First-principles data

| formula | symmetry | system | functional | remark | result |
|---|---|---|---|---|---|
| hexagonal BN | P-6m2, no. 187 | 2D form, 4 layers thick | DFT-PBEsol | doubtful: it includes the strain energy of another functional's geometry | cleavage energy 0.0 J/m² |
| Ga3AlP2As2 | Cm | (010) surface, 6.0 Å film | MACE-MPA-0 (machine-learned potential) | - | surface energy 0.7 J/m² |
| TaN | P-3m1 | O substituting for N, under -1.5% of biaxial strain in the (0001) plane, 1 in 18 | SevenNet-l3i5 (machine-learned potential) | - | substitution energy -0.7 eV |
| Li2Be2GeS | P4mm | neutral S vacancy, 24-atom cell, from the pure elements | PBE+D3(BJ) | doubtful: it includes the strain energy of another functional's geometry | formation energy 3.7 eV |